First-principles data

| Formula | Space group | Method | Result |
|---|---|---|---|
| rhombohedral Li3EuMnN3 | R-3 | DFT-r2SCAN | electron density-of-states effective mass 5.7 m0; effective density of states in the conduction band at 300 K 3.4e+20 per cm³; energy difference from the first conduction band to the next with the same spin 0.02 eV; separation between E_c↑ and E_c↓ 0.10 eV; hole effective mass 13 m0; m_dh* 18 m0 |
| orthorhombic YScRh | Pnma | DFT-r2SCAN | mean Y Bader volume 17.5 Å^3; mean Sc Bader volume 12.9 Å^3; mean Rh Bader volume 36.0 Å^3 |
| monoclinic Rb2BiCo3F12 | C2/m | r2SCAN+U | mean atomic volume 16 Å3/atom |
| orthorhombic Ca3Au6Zn5 | Pmmn | DFT-r2SCAN | plasma frequency 4.33 eV; √⟨v_F²⟩ 6.10 ×10⁵ m/s; ρλ 17.3 ×10⁻¹⁶ Ω m²; ħω_p,min 3.16 eV; maximum Drude plasma frequency 5.38 eV; electrical resistivity times electron mean free path (ρ·λ) for transport along the best axis 11.7 ×10⁻¹⁶ Ω m² |
| EuAtBr | Pnma | r2SCAN+rVV10 | EFG V_zz (Eu) 3.10 ×10²¹ V/m²; quadrupole asymmetry parameter for europium 0.64; abs(C_Q) for Eu 67.7 MHz; highest zero-field quadrupole resonance frequency of the Eu nuclei 19.0 MHz; EFG V_zz (At) -18.7 ×10²¹ V/m²; quadrupole asymmetry parameter for astatine 0.05 |
| rhombohedral KNa2IrCl6 | R3 | r2SCAN+rVV10 | n(K 3p) per atom summed over filled states 6.0; occupied K 3p band center relative to the valence band maximum -12.71 eV; n(Ir 5d) per atom summed over filled states 7.4; occupied Ir 5d band center relative to the valence band maximum -2.05 eV; n(Cl 3p) per atom summed over filled states 5.5; occupied Cl 3p band center relative to the valence band maximum -2.92 eV |
| ZrPd5Sn | P4/mmm | DFT-r2SCAN | elastic shear modulus 54.5 GPa; Young's modulus 146 GPa; lateral contraction ratio ν 0.34; mass per unit volume 10.2 g/cm3; hydrostatic bulk modulus 154 GPa; universal anisotropy index A^U 0.93 |
| trigonal AcTc2O8I | P-3m1 | DFT-HSE06 | computed smallest direct band-gap energy E_g,dir 2.35 eV; computed band gap including spin-orbit coupling 1.97 eV; computed smallest direct gap including spin–orbit coupling (SOC) 2.02 eV |
| rhombohedral Tl2PtNp3O12 | R-3m | DFT-r2SCAN | valence-band effective DOS at 300 K 5.1e+19 per cm³; energy separation to the next valence band of the same spin 0.05 eV; energy distance to the opposite-spin VBM 0.02 eV |
| hexagonal Ti4InAlC2 | P-6m2 | DFT-r2SCAN | bulk modulus B_0 143 GPa |
| triclinic Cd3V4(PO4)6 | P-1 | r2SCAN+U | computed smallest direct band-gap energy E_g,dir 1.60 eV |
| tetragonal SrCa2MgNi | P4/mmm | DFT-r2SCAN | real part of the relative permittivity at 633 nm -6.4; imaginary relative permittivity (2nk) at 633 nm 11 |